Simulation summary

| Formula | Symmetry | Method | Energy of formation [eV/atom] | lab value |
|---|---|---|---|---|
| hexagonal CsF₆P | P6₃/mmc, no. 194 | r2SCAN | -3.04 | CsF6P (Fm-3m): formation enthalpy -2379 kJ/mol (298 K) |
| Ti(PO4)F | C2/c | r2SCAN+rVV10 | -2.99 | - |
| monoclinic Ag₂CuF₄ | C2/m, no. 12 | r2SCAN | -1.43 | - |
| Na3VSe4 | I-43m | PBE | -0.90 | - |
| hexagonal Bi₃Cs₂Na | P6₃/mmc, no. 194 | PBE | -0.35 | - |
| hexagonal MnSn | P6₃/mmc, no. 194 | PBE | 0.16 | - |
| orthorhombic BaMnO₂ | Pna2₁, no. 33 | r2SCAN+U+rVV10 | -2.39 | - |
| MnAlSiN3 | Cc | r2SCAN | -1.22 | - |
| rhombohedral AgF₆Tl | R-3, no. 148 | r2SCAN | -1.54 | - |
| hexagonal CGd₂I | P6₃/mmc, no. 194 | r2SCAN | -0.90 | - |
| triclinic Cl₄O₃S₂ | P-1, no. 2 | r2SCAN+D4 | -0.71 | - |
| α-CsI₃Sn | Pm-3m, no. 221 | HSE06 | -1.02 | - |
| PdP2O6 | Pmna | PBE | -1.70 | - |
| BaFe2O3Se | P-31m | PBE | -1.53 | - |
| orthorhombic MgNaNbO₄ | Imma, no. 74 | r2SCAN | -2.71 | - |
| tetragonal Co₂P₂U | I4/mmm, no. 139 | r2SCAN | -0.86 | - |